First-principles data

Sr3Sn2O7 (Cmcm), Ge substituting for O (site 1 of 4), 1 in 14 | hybrid DFT (HSE06) | computed maximum bandgap in the neighbourhood of the Fermi energy: 0.805 eV | computed HOMO-LUMO gap: 0.805 eV